First-principles data

Within DFT (LDA), ScBiTe in #129 (remark: without LO-TO splitting) is found to have a highest optical phonon frequency at Γ of 212 cm^-1.
Sr$_{2}$RuCoO$_{6}$ in #12 was studied in SevenNet-0 (machine-learned potential) (remark: without LO-TO splitting), where its highest optical phonon frequency at Γ equals 580 cm^-1.
Within DFT-PBEsol, ordered Mg$_{0.5}$Zn$_{0.5}$TeO$_{4}$ in #3 (using the MgZnW$_{2}$O$_{8}$ cell parameters) (remark: without LO-TO splitting) is found to have a highest optical phonon frequency at Γ of 778 cm^-1.
PbZn$_{2}$SeTe$_{2}$ in #156 was studied in SevenNet-0 (machine-learned potential) (remark: without LO-TO splitting), where its highest optical phonon frequency at Γ equals 171 cm^-1.
Within PET-OMAD-S (machine-learned potential), Zn$_{2}$GeTe$_{4}$ in #121 (remark: without LO-TO splitting) is found to have a highest optical phonon frequency at Γ of 219 cm^-1.
Within PET-OMat-S (machine-learned potential), InRuGa in Cmcm (remark: without LO-TO splitting) is found to have a highest optical phonon frequency at Γ of 235 cm^-1.
ZrCo$_{5}$ in #216 was studied in DFT (LDA) (remark: without LO-TO splitting), where its highest optical phonon frequency at Γ equals 396 cm^-1.
Within PET-MAD-S 1.6 (machine-learned potential), Sc2SSe2 in C2/m (remark: without LO-TO splitting) is found to have a highest optical phonon frequency at Γ of 324 cm^-1.